DFT results

## MoW8 (space group I4/mmm, tetragonal)
HSE06 results
calculated bandgap energy: 0.0 eV